Computed values

Crystal, System, Theory, Remark, Result
elementary step Al(N(CH3)2)I* → AlI* + N(CH3)2* on Al-terminated D0_23 ZrAl3(110), -, r2SCAN+rVV10//rev-vdW-DF2, the same calculation in rev-vdW-DF2 missed its lab check, "ETS − EIS, with the adsorbed reactant as initial state 1.01 eV"
a-In-Zn-O (cation ratio In:Zn = 5:1), "In atom (neighbours O at 2.16, 2.16, 2.24, 2.25 and 2.34 Å; H at 1.87 Å; nearest metal Zn at 3.15 Å; 1.87 Å from the defect) at an O vacancy holding two H (charge 0; as two H on metals; the missing O was bonded to 3 In; nearest metals In at 1.8 Å, In at 2.2 Å, In at 2.3 Å, In at 3.1 Å and In at 3.3 Å)", r2SCAN ΔSCF, not checked against measurements; a learned potential made the glass; includes a lasting rearrangement of the glass, In 3d binding energy relative to the average for indium in the defect-free film 0.19 eV